We ran HSE06 on r²SCAN+rVV10 geometries on layered hexagonal AlN co-doped with 12.5 cat% In and 12.5 cat% Gd, held flat (stress-free, Al36In6Gd6N48 SQS supercell, one configuration) (remark: this method missed its lab check; 4f levels left out) and found that its calculated Eg (counting any defect levels) is 3.0 eV.

We ran ωB97M-V//ωB97X-D3(BJ) on the gas-phase dissociation SnH(NMe2)2⁺ → SnH(NMe2) + NMe2⁺ (rearranged) (remark: not checked against measurements) and found that its D(0 K) is 0.40 eV.

When P42/nmc tetragonal Hf0.5Zr0.5O2 containing 12.5% yttrium and 6.25% molybdenum on the metal sites (stress-free, Hf13Zr13Y4Mo2O64 SQS supercell, one configuration) is calculated with r²SCAN+rVV10 (remark: not checked against measurements; the tetragonal cell is distorted, and is tetragonal only on average), the smallest pseudocubic lattice constant is 5.097 angstrom, the intermediate pseudo-cubic cell parameter is 5.116 angstrom and the largest pseudocubic lattice parameter is 5.210 angstrom.

When the recoil ejection of TiF from the surface of initially adsorbate-free TiN(100) slab with F added at an areal density of 8.4 nm⁻² (T = 0 K, supercell area 0.71 nm², one trajectory following a 10.97 eV outward normal recoil of the whole TiF species, with its Ti atom 1.77 Å deeper than the topmost atom and 5 Ti–N bonds to the surface) is calculated with r²SCAN molecular dynamics, the height gain of the TiF after 9.38 fs is 0.52 angstrom, the height gain of the TiF after 19.57 fs is 1.05 angstrom, the height gain of the TiF after 30.59 fs is 1.56 angstrom, the height gain of the TiF after 43.28 fs is 2.08 angstrom, the height gain of the TiF after 55.18 fs is 2.52 angstrom and the height gain of the TiF after 70.03 fs is 3.04 angstrom.